Computed values

We ran r2SCAN on SmScSi (I4/mmm) and found that its bulk modulus is 75 GPa.

We ran r2SCAN on SrPd2In4 (Pnma) and found that its resistivity times mean free path along worst axis is 36.4 ×10⁻¹⁶ Ω m².

When Sc2AgGe2 (P4/mbm) is calculated with r2SCAN, the states at the Fermi level is 0.51 per eV per atom.

We ran r²SCAN+rVV10 on Cs2KCu3P2 (R-3m) and found that its distance to the next valence band is 0.14 eV.

When Sr2Rh12Ge7 (P-6) is calculated with r2SCAN, the formation energy is -0.64 eV per atom.

When YCrBr6 (C2) is calculated with r²SCAN+U+rVV10, the formation energy is -1.54 eV per atom.

When La3IrGa3Ge2 (P-62m) is calculated with r2SCAN, the unscreened plasma energy of free electrons is 2.57 eV, the least unscreened plasma energy over polarisations is 2.28 eV, the lowest plasmon is 13.93 eV, the sunlight absorbed by an opaque piece is 48 %, the daylight through a 10 nm film is 18 % and the width of hyperbolic range is 0.00 eV.

When Pu2H4Se (R-3m) is calculated with r2SCAN, the mean Bader basin volume (Pu) is 19.3 Å³, the mean Bader basin volume (H) is 7.3 Å³ and the mean Bader basin volume (Se) is 26.5 Å³.

When Cs3TiOF5 (I4mm) is calculated with r2SCAN, the electrons per atom (filled shells, Cs 5p) is 5.9, the band centre from the valence band top (filled shells, Cs 5p) is -6.02 eV, the electrons per atom (filled shells, Ti 3d) is 1.9, the band centre from the valence band top (filled shells, Ti 3d) is -2.33 eV, the electrons per atom (filled shells, O 2p) is 4.9 and the band centre from the valence band top (filled shells, O 2p) is -0.25 eV.

We ran r²SCAN+rVV10 on Tl6BrCl5 (C2/m) and found that its electron density of states mass is 0.63 m_e, its effective density of conduction states at 300 K is 1.3e+19 per cm³, its distance to the next conduction band is 0.97 eV, its hole mass is 0.47 m_e, its hole density of states mass is 1.1 m_e and its effective density of valence states at 300 K is 3e+19 per cm³.

We ran HSE06 on C2H6N8O3 (P-1) and found that its calculated least direct gap is 3.02 eV and its calculated band gap with spin-orbit coupling is 2.96 eV.

We ran r²SCAN+U on LiCoFeO4 (Imma) and found that its electron density of states mass is 2.5 m_e, its effective density of conduction states at 300 K is 9.8e+19 per cm³, its distance to the next conduction band of its spin is 0.00 eV, its hole mass is 3.2 m_e, its hole density of states mass is 6.9 m_e and its effective density of valence states at 300 K is 4.5e+20 per cm³.